First-principles data

Within PBEsol+D3, B2AsP (Pmc21) (remark: doubtful: it includes the strain energy of another functional's geometry) is found to have an energy of mixing ΔE_mix (reference states: BP and BAs, both in space group P63mc) of 6.613 meV/atom.